DFT-r2SCAN run on InGaZnO4 in the amorphous state, Zn atom (neighbours O at 1.91, 1.93, 1.96 and 2.03 Å; nearest metal Ga at 2.92 Å), sample 3, generated by quenching, no defect introduced (remark: not checked against measurements; a learned potential made the glass) finished: ΔEB(Zn 1s, initial state) with respect to the pristine-film Zn average = -0.41 eV